Simulation summary

Ag4CuZn [C2/m, monoclinic] by r²SCAN => mass per unit volume 9.833 g/cm3, mean distance to the closest neighbouring atom 2.757 Å, a-axis length 4.759 Å, b 8.701 Å, lattice parameter c 4.755 Å, β (conventional cell) 106.0 deg
GaClBrI [P21/m] by HSE06+D3 => mass per unit volume 3.216 g/cm3, mean distance to the closest neighbouring atom 2.239 Å, a-axis length 6.911 Å, b 7.224 Å, lattice parameter c 7.322 Å, β (conventional cell) 118.2 deg
Er3Sb2Te [P-3m1, trigonal] by PBEsol => mass per unit volume 8.272 g/cm3, mean distance to the closest neighbouring atom 3.062 Å, a-axis length 4.345 Å, lattice parameter c 10.72 Å, average Er-site bond length (6 nearest neighbors) 3.080 Å
InScF6 [Fm-3m, cubic] by HSE06 => mass per unit volume 3.329 g/cm3, mean distance to the closest neighbouring atom 2.022 Å, a-axis length 8.174 Å, average In-site bond length (6 nearest neighbors) 2.073 Å
Cd6S5Te [Cm, monoclinic] by r²SCAN => mass per unit volume 4.957 g/cm3, mean distance to the closest neighbouring atom 2.564 Å, a-axis length 22.00 Å, b 4.239 Å, lattice parameter c 7.329 Å, β (conventional cell) 109.3 deg
ThAg2Rb2O4 [C2/m, monoclinic] by r²SCAN => mass per unit volume 6.445 g/cm3, mean distance to the closest neighbouring atom 2.222 Å, a-axis length 13.39 Å, b 3.809 Å, lattice parameter c 9.565 Å, β (conventional cell) 133.8 deg
PtY2P [Amm2, orthorhombic] by r²SCAN => mass per unit volume 7.744 g/cm3, mean distance to the closest neighbouring atom 2.842 Å, a-axis length 4.174 Å, b 3.914 Å, lattice parameter c 10.60 Å, average Y-site bond length (13 nearest neighbors) 3.292 Å
Ni2WTa3 [Fmm2, orthorhombic] by r²SCAN => mass per unit volume 15.51 g/cm3, mean distance to the closest neighbouring atom 2.531 Å, a-axis length 4.795 Å, b 8.717 Å, lattice parameter c 8.649 Å, average distance d_avg from W to the 15 nearest atoms 2.957 Å
ordered AlAs0.6P0.4 [R3m, rhombohedral] by r²SCAN => mass per unit volume 3.194 g/cm3, mean distance to the closest neighbouring atom 2.406 Å, a-axis length 3.958 Å, lattice parameter c 48.48 Å, average P-site bond length (4 nearest neighbors) 2.397 Å
TiGeO4 [P21212, orthorhombic] by r²SCAN => mass per unit volume 5.278 g/cm3, mean distance to the closest neighbouring atom 1.877 Å, a-axis length 4.441 Å, b 4.817 Å, lattice parameter c 5.426 Å, average Ti-site bond length (6 nearest neighbors) 1.961 Å
B2CO [I-42d] by r²SCAN => mass per unit volume 3.211 g/cm3, mean distance to the closest neighbouring atom 1.588 Å, a-axis length 3.707 Å, lattice parameter c 7.471 Å, average O-site bond length (4 nearest neighbors) 1.656 Å
Cr3N [P-6m2, hexagonal] by PBEsol => mass per unit volume 7.250 g/cm3, mean distance to the closest neighbouring atom 2.113 Å, a-axis length 2.589 Å, lattice parameter c 6.709 Å, avg. 1NN shell distance (Cr site) 2.372 Å
LaGaTeSe [Pmc21] by HSE06 => mass per unit volume 6.440 g/cm3, mean distance to the closest neighbouring atom 2.773 Å, a-axis length 4.302 Å, b 6.088 Å, lattice parameter c 8.175 Å, mean nearest-neighbor distance dNN(Se) 2.523 Å
Y2In2SeS5 [P1] by r²SCAN => mass per unit volume 4.376 g/cm3, mean distance to the closest neighbouring atom 2.601 Å, a-axis length 6.798 Å, b 6.832 Å, lattice parameter c 7.164 Å, average distance d_avg from Se to the 4 nearest atoms 2.799 Å
SrMg2As2O8 [R-3] by r²SCAN => mass per unit volume 4.365 g/cm3, mean distance to the closest neighbouring atom 1.835 Å, a-axis length 4.986 Å, lattice parameter c 21.95 Å
KTlCu2Br4 [I222] by r²SCAN => mass per unit volume 4.675 g/cm3, mean distance to the closest neighbouring atom 2.523 Å, a-axis length 7.838 Å, b 7.844 Å, lattice parameter c 7.975 Å, mean nearest-neighbor distance dNN(Br) 2.262 Å